compound	case	functional	remark	result
a-SiO2 slab with 4.1 surface OH per nm²	reaction [C2H2N3]* + HfCp(NMe2)3 → NMe2* + [C2H2N3]Hf(C5H5)(NMe2)2 (HfCp(NMe2)3 = (cyclopentadienyl)tris(dimethylamido)hafnium) at a full inhibitor layer of 1,2,4-triazole (bound by triazole + OH* → C2H2N3* + H2O; 3.4 per nm²), less one molecule per cell,, 1.45 nm² cell, gas at 10 Pa	transition-state theory on r²SCAN+rVV10	not checked against measurements; a higher saddle may lie on the way; an unconfirmed saddle; one patch of a glass that a learned potential made; the by-product is still bonded; the slab has a lower form; with estimated vibrations	log10(net TOF / s⁻¹) at 150 °C, without competing reactions -1.6; log10(net TOF / s⁻¹) at 250 °C, without competing reactions -2.0; log10(net TOF / s⁻¹) at 350 °C, without competing reactions -2.3
β-Si3N4(0001) (surface groups per nm²: 6.0 Si-H, 6.0 NH)	reaction Si-H* + HfCl4 → Si-HfCl3* + HCl, 1.50 nm² cell, gas at 10 Pa	transition-state theory on ωB97M-V//r²SCAN+rVV10	r2SCAN+rVV10 missed its lab check on sticking probabilities; with estimated vibrations	log10(net TOF / s⁻¹) at 150 °C, without competing reactions -22.6; log10(net TOF / s⁻¹) at 250 °C, without competing reactions -18.5; log10(net TOF / s⁻¹) at 350 °C, without competing reactions -15.7; log10(net TOF / s⁻¹) at 450 °C, without competing reactions -13.7
clean ruthenium (0001) surface	reaction toluidine → C7H8N* + H* (by C-H scission; toluidine = p-toluidine), 1.01 nm² cell, gas at 10 Pa	transition-state theory on rev-vdW-DF2//r²SCAN+rVV10	this method missed its lab check on sticking probabilities; assumes that the H is carried off	log10(net TOF / s⁻¹) at 150 °C, without competing reactions 4.3; log10(net TOF / s⁻¹) at 250 °C, without competing reactions 4.3; log10(net TOF / s⁻¹) at 350 °C, without competing reactions 4.3; log10(net TOF / s⁻¹) at 450 °C, without competing reactions 4.3